Computed values

solid-state SbBr3 (molecular solid crystallizing in Pnma with 4 formula units in the primitive cell) was studied in rev-vdW-DF2, where its d_avg(Sb–Br) equals 2.596 Å, its shortest Sb···Br contact between neighbouring molecules equals 3.41 Å and its shortest intermolecular Br···Br distance equals 3.62 Å. the reaction Rh(Me-amd)(CO)2* → Rh(CH3NC(CH3)NCH2)(CO)2* + H* on Rh(111) precovered with 1.9 Me-amd per nm² (1.57 nm² cell, Me-amd: N,N'-dimethylacetamidinate) was studied in rev-vdW-DF2 (remark: this method missed its lab check on clean surfaces' barriers), where its Ea from the adsorbed reactant equals 0.81 eV and its transition-state energy relative to the gas-phase reactant equals -2.55 eV. Within r²SCAN, a Ga atom (bonded to 4 O; 2.46 Å from the defect) at interstitial H (charge +1; as a hydroxyl; nearest metals Ga at 2.5 Å, In at 2.7 Å, In at 3.0 Å, Zn at 3.0 Å and Ga at 3.1 Å) in amorphous multicomponent oxide with In, Ga and Zn cations in a mole ratio of 1:2:1 (remark: such values missed their lab check; a learned potential made the glass) is found to have a ⁷¹Ga quadrupole coupling constant (C_Q) of 10.8 MHz and a quadrupolar asymmetry parameter ηQ of 0.80. the reaction Ru(CH2CHCHCH2)(PhEt)* → Ru(cyclo[C(CH2CH2)CHCHCHCHCH])(CH2CHCHCH2)* + H* on Ru(10-15) precovered with 5.9 O per nm² (1.69 nm² cell, PhEt: ethylbenzene) was studied in rev-vdW-DF2 (remark: this method missed its lab check on clean surfaces' barriers; the layer rearranges into a higher form than its reference, and a lower one may exist; the search may have missed a lower arrangement of the layer; it binds differently on the clean surface), where its transition-state energy relative to that on the clean surface, both referenced to the gas phase equals 1.47 eV. The W(Hf) defect in ZrHfO4 (space group Pc) (polar orthorhombic phase, Hf and Zr in alternate (001) planes, charge 0, spin 1, about C1 symmetry, nucleus: O with 1 Hf at 2.05 Å, 1 W at 2.12 Å and 1 Zr at 2.13 Å, 2.12 Å from the atom with the most spin) was studied in HSE, where its smallest-magnitude principal value of the ¹⁷O hyperfine tensor equals 0.59 MHz, its ¹⁷O HFC principal value Aii (second largest in magnitude) equals -3.01 MHz, its largest-magnitude principal value of the ¹⁷O hyperfine tensor equals 4.35 MHz and its A_iso^core(¹⁷O) equals 1.22 MHz. the reaction Al(CH3)2Cl* → Al(CH3)Cl* + CH3* on Al-terminated D023-ZrAl3(110) was studied in rev-vdW-DF2 (remark: this method missed its lab check; no saddle, as the path falls straight to the products; the top lies below the separated reactants or products), where its energy of the highest point on the proposed path relative to the adsorbed reactant equals -0.05 eV and its maximum energy along the proposed reaction path, relative to the gas-phase reactant equals -1.52 eV. a single Ti adatom on Au(111) under 1.5% of biaxial compression was studied in r2SCAN+rVV10 (remark: not checked against measurements; the adatom is metastable, as it's lower once it enters or rearranges the surface), where its lowest hopping diffusion barrier equals 0.025 eV and its Ea (exchange mechanism, adatom with surface atom) equals 0.364 eV. Within LAK on r2SCAN geometries, an In atom (neighbours O at 2.15, 2.17, 2.21, 2.25 and 2.30 Å; H at 1.88 Å; nearest metal In at 3.07 Å; 1.88 Å from the defect) at an O vacancy holding one H (charge +1; as H on metal; the missing O was bonded to 3 In; nearest metals In at 1.9 Å, In at 2.0 Å, In at 2.1 Å, Zn at 3.5 Å and In at 3.5 Å) in amorphous In-Zn oxide (In:Zn = 5:1) (remark: such values missed their lab check, which had only other elements; a learned potential made the glass) is found to have a nuclear quadrupole interaction constant C_Q(¹¹⁵In) of -136 MHz and a quadrupolar asymmetry parameter ηQ of 0.33. Within GGA-PBEsol, the band of the antisymmetric Si-C stretch of C bonded to four Si (mixed with the rock of SiH3 bonded to C; the lower in wavenumber of 2 such; 2 modes per cell) at the reacting site after the step Si2H6(g) → SiH3* + SiH3* (at the two atoms of one dimer (bare Si and bare C)) on otherwise H-terminated Si(001)-2×1 (supercell cross-section 2.4 nm²) (remark: not checked against measurements; the product may have lower forms; less sure, as it couples to atoms that were held) is found to have an absolute IR intensity A per cell (E-field perpendicular to the surface) of 0.4 km/mol. A Zn atom (neighbours O at 1.94, 1.97 and 2.03 Å; H at 1.72 Å; nearest metal Ga at 2.76 Å; 1.72 Å from the defect) at an O vacancy holding one H (charge +1; as H on metal; the missing O was bonded to 1 Ga and 3 Zn; nearest metals Zn at 1.9 Å, Zn at 1.9 Å, Ga at 2.0 Å, Zn at 2.4 Å and Zn at 3.7 Å) in amorphous Ga-Zn oxide (Ga:Zn = 1:1) was studied in r2SCAN ΔSCF (remark: not checked against measurements; a learned potential made the glass; without the cell's charged background, about 0.2 eV higher per unit of positive charge), where its Zn 2p BE shift vs. mean Zn BE of the defect-free film equals 0.68 eV. the protonolysis reaction HfCl3I(g) + HI(g) → HfCl2I2(g) + HCl(g) was studied in CCSD(T)//ωB97X-D3(BJ) (remark: the same calculation in ωB97M-V missed its lab check on activation energies; its basis overbinds saddles with such heavy atoms, so the barrier is probably too low), where its activation enthalpy at 298 K relative to the separated reactants on the singlet surface equals 34.9 kJ mol⁻¹. an N vacancy near the interface of Al0.5Ga0.5N strained in-plane to the GaN(0001) lattice (4.2 Å inside GaN from its Ga-polar (0001) interface with Al0.5Ga0.5N (interface 1), bonded to 4 Ga) was studied in HSE (remark: one site in one model; this method missed its lab check), where its mass-weighted atomic displacement on charge capture or emission, ΔQ (+3/+1) equals 7.6 amu^½ Å.